Simulation summary

Within DFT-LDA, InGa3(100) in I4/mmm (d_slab = 10.2 Å) is found to have a work function of 4.3 eV.
Within HSE, Li at the Mg position (Li_Mg) in Mg2Pt9Ag in P4/mmm (site fraction 1/4) is found to have a density of states within about 0.4 eV of the Fermi level of 0.597 states/eV per atom.